Within HSE06, a Zn_i center in α-Al2O3 (remark: a lower state may be missing; this method missed its lab check) is found to have a most positive thermodynamically stable charge state of 2 e and a q_min (lowest stable charge state) of -2 e.